DFT results

Task: estimate the DFT (r2SCAN) result for Sr6PbGeO2 (space group Cmcm).
Answer: volume 27 Å³ per atom